DFT results

Formula; Symmetry; Theory; Calculated minimum vertical band gap [eV]
ScBi₂O₄Cl; P4/mmm; DFT (PBEsol); 1.662